Relaxed structures from a DFT study of NiCp adsorbed on Al-terminated NiAl(100)

They can include metastable forms and reference structures, such as a clean host or a free molecule. Learned potentials proposed many of the starting structures, and made any amorphous part.

A slab (Al48C5H5Ni37), relaxed in rev-vdW-DF2 with the first 48 atoms held:
95
Lattice="10.3862 0 0 -3.9947 9.5872 0 0 0 25" pbc="T T F"
Al 1.997 0.4 6
Al 5.992 1.198 6
Al -0.399 1.997 6
Al 3.595 2.796 6
Al 7.59 3.595 6
Al 1.198 4.394 6
Al 5.193 5.193 6
Al -1.198 5.992 6
Al 2.796 6.791 6
Al 6.791 7.59 6
Al 0.399 8.389 6
Al 4.394 9.188 6
Ni 0 0 7.44
Ni 3.995 0.799 7.44
Ni 7.989 1.598 7.44
Ni 1.598 2.397 7.44
Ni 5.593 3.196 7.44
Ni -0.799 3.995 7.44
Ni 3.196 4.794 7.44
Ni 7.19 5.593 7.44
Ni 0.799 6.392 7.44
Ni 4.794 7.19 7.44
Ni -1.598 7.989 7.44
Ni 2.397 8.788 7.44
Al 1.997 0.4 8.881
Al 5.992 1.198 8.881
Al -0.399 1.997 8.881
Al 3.595 2.796 8.881
Al 7.59 3.595 8.881
Al 1.198 4.394 8.881
Al 5.193 5.193 8.881
Al -1.198 5.992 8.881
Al 2.796 6.791 8.881
Al 6.791 7.59 8.881
Al 0.399 8.389 8.881
Al 4.394 9.188 8.881
Ni 0 0 10.321
Ni 3.995 0.799 10.321
Ni 7.989 1.598 10.321
Ni 1.598 2.397 10.321
Ni 5.593 3.196 10.321
Ni -0.799 3.995 10.321
Ni 3.196 4.794 10.321
Ni 7.19 5.593 10.321
Ni 0.799 6.392 10.321
Ni 4.794 7.19 10.321
Ni -1.598 7.989 10.321
Ni 2.397 8.788 10.321
Al 2 0.383 11.76
Al 5.99 1.212 11.79
Al -0.416 1.993 11.761
Al 3.611 2.801 11.761
Al 7.592 3.58 11.789
Al 1.197 4.411 11.762
Al 5.198 5.184 11.77
Al -1.183 5.996 11.789
Al 2.786 6.792 11.77
Al 6.802 7.589 11.77
Al 0.386 8.384 11.79
Al 4.389 9.197 11.77
Ni 0.004 0.003 13.197
Ni 3.952 0.825 13.229
Ni 1.596 2.395 13.156
Ni -0.759 3.966 13.233
Ni 3.195 4.79 13.206
Ni 7.199 5.589 13.209
Ni 4.793 7.191 13.234
Ni 2.394 8.793 13.218
Ni 7.977 1.601 13.342
Ni 5.602 3.194 13.339
Ni 0.792 6.4 13.341
Ni -1.592 7.98 13.34
Al 1.961 0.433 14.627
Al -0.355 1.976 14.628
Al 3.549 2.813 14.627
Al 1.233 4.359 14.628
Al 5.193 5.199 14.604
Al 2.803 6.788 14.602
Al 6.784 7.593 14.61
Al 4.405 9.183 14.607
Al 5.949 1.167 14.651
Al 7.629 3.629 14.652
Al -1.212 5.942 14.653
Al 0.413 8.439 14.651
Ni 4.797 7.189 15.982
H 4.423 4.88 17.71
C 4.565 5.959 17.691
H 2.452 6.737 17.67
C 3.521 6.941 17.654
C 4.134 8.236 17.7
H 3.608 9.188 17.728
H 6.799 6.181 17.805
C 5.818 6.647 17.759
C 5.552 8.052 17.764
H 6.295 8.844 17.817

A slab (Al48C5H5Ni37), relaxed in rev-vdW-DF2 with the first 48 atoms held:
95
Lattice="10.3862 0 0 -3.9947 9.5872 0 0 0 25" pbc="T T F"
Al 1.997 0.4 6
Al 5.992 1.198 6
Al -0.399 1.997 6
Al 3.595 2.796 6
Al 7.59 3.595 6
Al 1.198 4.394 6
Al 5.193 5.193 6
Al -1.198 5.992 6
Al 2.796 6.791 6
Al 6.791 7.59 6
Al 0.399 8.389 6
Al 4.394 9.188 6
Ni 0 0 7.44
Ni 3.995 0.799 7.44
Ni 7.989 1.598 7.44
Ni 1.598 2.397 7.44
Ni 5.593 3.196 7.44
Ni -0.799 3.995 7.44
Ni 3.196 4.794 7.44
Ni 7.19 5.593 7.44
Ni 0.799 6.392 7.44
Ni 4.794 7.19 7.44
Ni -1.598 7.989 7.44
Ni 2.397 8.788 7.44
Al 1.997 0.4 8.881
Al 5.992 1.198 8.881
Al -0.399 1.997 8.881
Al 3.595 2.796 8.881
Al 7.59 3.595 8.881
Al 1.198 4.394 8.881
Al 5.193 5.193 8.881
Al -1.198 5.992 8.881
Al 2.796 6.791 8.881
Al 6.791 7.59 8.881
Al 0.399 8.389 8.881
Al 4.394 9.188 8.881
Ni 0 0 10.321
Ni 3.995 0.799 10.321
Ni 7.989 1.598 10.321
Ni 1.598 2.397 10.321
Ni 5.593 3.196 10.321
Ni -0.799 3.995 10.321
Ni 3.196 4.794 10.321
Ni 7.19 5.593 10.321
Ni 0.799 6.392 10.321
Ni 4.794 7.19 10.321
Ni -1.598 7.989 10.321
Ni 2.397 8.788 10.321
Al 5.978 1.179 11.741
Al 7.602 3.615 11.741
Al -1.206 5.986 11.735
Al 0.402 8.399 11.735
Al 1.972 0.415 11.779
Al -0.37 1.996 11.787
Al 3.582 2.792 11.797
Al 1.207 4.375 11.759
Al 5.192 5.207 11.797
Al 2.817 6.79 11.759
Al 6.767 7.607 11.779
Al 4.407 9.16 11.787
Ni 7.982 1.602 13.1
Ni 0.784 6.402 13.118
Ni 3.96 0.779 13.215
Ni 5.633 3.169 13.165
Ni -0.776 3.997 13.226
Ni 3.189 4.799 13.196
Ni 7.196 5.632 13.215
Ni -1.587 7.982 13.152
Ni 2.403 8.767 13.227
Ni 10.346 0.026 13.323
Ni 1.616 2.416 13.382
Ni 4.784 7.166 13.382
Al 2.014 0.358 14.628
Al 5.983 1.099 14.578
Al 7.68 3.64 14.578
Al 1.198 4.465 14.604
Al -1.17 6.019 14.571
Al 2.731 6.764 14.604
Al 6.836 7.589 14.629
Al 0.385 8.352 14.571
Al -0.439 2.028 14.704
Al 3.636 2.813 14.717
Al 5.193 5.149 14.717
Al 4.35 9.212 14.706
Ni 5.799 3.059 15.769
C 7.999 0.648 16.463
C 8.868 1.956 16.461
C 6.565 1.147 16.795
C 7.858 3.087 16.796
H 5.855 0.435 17.227
H 8.243 4.016 17.229
H -0.788 1.925 17.294
H 4.313 9.575 17.297
C 6.679 2.471 17.379
H 6.132 2.836 18.252
